Calculated properties

| Compound | Symmetry | Functional | Remark | Theoretical band gap [eV] |
|---|---|---|---|---|
| Nd3FeO6 | Cmc21, #36 | r2SCAN | 4f levels left out | 2.57 |